{"compound": "(B, Hf)-codoped Σ5(210) GB in Ir", "method": "DFT-PBE", "interface separation work (W_sep) [J m⁻²]": 4.77, "energy change on solute segregation [eV per solute]": -1.56, "grain-boundary embrittlement energy E_emb [eV per solute]": -0.146, "segregation energy for the most loosely bound solute [eV]": -1.66}
{"compound": "Ni4ScDy", "space_group": "F-43m", "method": "DFT-r2SCAN", "calculated density [g/cm^3]": 8.68, "E_compound − E_competing phases [meV/atom]": 8, "D(E_F) [per eV per atom]": 0.49}